Within r2SCAN, monoclinic WSe$_3$O$_{12}$ (space group C2) is found to have a ρ of 6.556 g/cm3, a nearest-neighbor distance averaged over all atoms of 1.804 Å, a length of lattice vector a of 9.650 Å, a unit-cell parameter b of 7.947 Å, a lattice constant c of 4.592 Å and an angle between the a and c axes of the conventional cell of 118.2 °.
Within r2SCAN, a Co substitutional on Fe (14-fold site) in tetragonal Al$_3$Fe$_4$B$_2$ (space group P4/mmm) (substitution level 1/16) is found to have a density of states within about 0.4 eV of the Fermi energy of 0.341 states/eV per atom.
tetragonal V$_2$AlScO$_8$ (space group I$\bar{4}$m2) was studied in TM, where its calculated band gap equals 2.66 eV.
Within r2SCAN-L, SrCa8Pd6 (space group R-3) is found to have a density of states within about 0.4 eV of the Fermi energy of 0.461 states/eV per atom.
A P substitutional on S (next to 1 Ba and 5 Sr) in orthorhombic Sr$_3$BaS$_4$ (space group Cmmm) (substitution level 1/16) was studied in PBEsol, where its net μ$_{spin}$ per cell equals 1 μB.
Within HSEsol, a (110)-oriented surface of tetragonal Ga$_4$CuCo$_5$ (space group P4/mmm) (8.0 Å thick) is found to have a vacuum work function of 4.33 eV.
PtPdTeSe3 (space group Pc) was studied in r2SCAN, where its density of states within about 0.4 eV of the Fermi energy equals 0.275 states/eV per atom.
Within r2SCAN, triclinic ZnZr$_8$O$_9$ (space group P1) (pair arrangement: intermediate) (remark: doubtful: the cell, or its vacuum, may be too small for this result) is found to have a pair association energy (negative favors association) of -0.073 eV.
A neutral Nb vacancy in Nb6NiAu (space group Pm-3) (32-atom cell) was studied in r2SCAN, where its average outward displacement of the defect's nearest neighbors equals -0.012 Å and its largest host-atom relaxation distance equals 0.123 Å.
cubic Sc$_4$Te$_3$Se (space group Pm$\bar{3}$m) was studied in PBEsol, where its formation energy from the elements equals -1.25 eV per atom.
A (10$\bar{1}$1)-oriented surface of trigonal RaAs$_2$O$_6$ (space group P$\bar{3}$1m) (7.0 Å thick) was studied in PBEsol, where its ionisation energy equals 6.01 eV.
A (10$\bar{1}$1)-oriented surface of rhombohedral Ni$_3$Pd$_2$ (space group R$\bar{3}$m) (4.5 Å thick) was studied in vdW-DF2, where its density of states within about 0.2 eV of the Fermi energy equals 1.853 states/eV per atom, its electron spin polarization in an energy window around E$_F$ equals -59.92 % and its largest local magnetic moment (spin contribution) equals 0.786 μB.